Simulation summary

## trigonal Zn2MnSnO6 (P-31c)
r2SCAN+U+rVV10 results
E_form: -1.8 eV per atom